First-principles data

When the (0001) surface of 4H-Ag in P63/mmc (7.1 Å film) is calculated with SevenNet-0 (machine-learned potential), the surface energy is 0.7 J/m². In the lab, Ag (Fm-3m) shows a mean surface energy of 1.14 J/m².